Calculated properties

Bi2Ge2Hg (P-3m1, trigonal) by r2SCAN+rVV10 => formation energy per atom 0.2 eV/atom
Ag4O5Ru (P4/mbm, tetragonal) by r2SCAN => formation energy per atom -0.5 eV/atom
AlBaNiSi2 (P4/nmm, tetragonal) by r2SCAN => formation energy per atom -0.4 eV/atom
Ti2GeO5 (P21/c) by r2SCAN+U => formation energy per atom -2.8 eV/atom
Al3Er2N5 (P2/m, monoclinic) by r2SCAN => formation energy per atom -1.6 eV/atom
GeNi5Ti (Amm2, orthorhombic) by r2SCAN => formation energy per atom -0.4 eV/atom
MoO5V2 (C2/c, monoclinic) by r2SCAN+U => formation energy per atom -2.3 eV/atom
Li2Ca2NdYF12 (P3) by r2SCAN0 => formation energy per atom -4.2 eV/atom
ZnSiBi2 (I-42d), no spin by r2SCAN+rVV10 => formation energy per atom 0.2 eV/atom
MnSe3Zr (P21/m, monoclinic) by r2SCAN+rVV10 => formation energy per atom -1.3 eV/atom
GaLaO2 (P21/m, monoclinic) by r2SCAN => formation energy per atom -2.6 eV/atom
YWSbO7 (P-1) by r2SCAN+rVV10 => formation energy per atom -2.6 eV/atom